Calculated properties

the gas-phase dissociative ionization e⁻ + CuCp(NCMe) → Cu(NCMe)⁺ + Cp + 2 e⁻, NCMe: acetonitrile
functional: ωB97M-V//ωB97X-D3(BJ)
remark: not checked against measurements
thermochemical threshold energy at 0 K: 8.81 eV

cubic ordered In₀.₇₅Al₀.₂₅As in P4̄3m, zinc interstitial (Znᵢ), ordered alloy, at the chemical-potential limit that minimizes the defect formation energy, μ_Zn = 0 eV referenced to the element
functional: r2SCAN+rVV10 with HSE06 band edges + a hydrogenic model with r2SCAN's band mass
remark: a lower state may be missing; not checked against measurements
formation energy with Fermi level at valence band top (charge +1): 1.04 eV
formation energy with Fermi level at valence band top (charge 0): 2.07 eV

gas-phase W(C₂H₄)(CO)₃⁺ production via e⁻ + W(C₂H₄)(CO)₄ → W(C₂H₄)(CO)₃⁺ + CO + 2e⁻
functional: PBE0-D3(BJ)//ωB97X-D3(BJ)
remark: not checked against measurements
thermochemical threshold energy at 0 K: 9.75 eV

the aqueous equilibrium [Fe(H2O)6]³⁺ + CH4N2S ⇌ [Fe(CH4N2S)(H2O)5]³⁺ + H2O, ligand, in any protonation state: thiourea
functional: PBE0-D3(BJ)/SMD//B3LYP-D4 with no outer waters
remark: the same calculation in ωB97M-V/SMD missed its lab check; the method's mean absolute error on like measurements is 8.8 log units
log10 of the binding constant at 25 °C: 4.6

tetragonal niobium arsenide (NbAs) in I4₁md, shear displacement by [010] across the (001) plane, interplanar spacing 1.97 Å at the slip plane
functional: RPBE on r2SCAN geometries
remark: not checked against measurements
unstable stacking fault energy (relaxed only along the normal): 1705 mJ/m²

monoclinic HfO₂ (P21/c), pinned to the (111) surface mesh of the polar phase at +2% biaxial strain, own lowest-energy film orientation
functional: DFT-LDA
remark: not checked against measurements
energy relative to the polar Pca21 film: -17.5 meV per formula unit

gas-phase dissociative ionization e⁻ + BBr3(NCMe) → BBr2(NCMe)⁺ + Br + 2 e⁻, NCMe: acetonitrile
functional: ωB97M-V//ωB97X-D3(BJ)
remark: not checked against measurements
thermochemical threshold energy at 0 K: 9.21 eV

cassiterite (tin dioxide), phosphorus-on-tin substitution (P(Sn))
functional: DD-RSH-CAM
remark: a further charge may be stable; this method missed its lab check
highest stable charge: 1 e
lowest stable charge: 0.00 e